First-principles data

monoclinic C3H4BrCdN3S (P2_1/c) was studied in r2SCAN+rVV10 shifted to the HSE06 gap, where its photon energy hν at the 1 per micron onset of direct absorption equals 4.67 eV, its theoretical absorption edge offset above Eg equals 0.18 eV, its photon energy hν at the 10 per micron onset of direct absorption equals 4.84 eV, its α_dir(589 nm) equals 0.00 per μm and its theoretical maximum power conversion efficiency of a 0.5 μm thick solar cell from direct absorption equals 0.0 %. Within DFT (r2SCAN), cubic La4Os6O19 (I23) is found to have an ε2^inter(3 eV) of 2.8 and an ε2^inter(5 eV) of 2.8.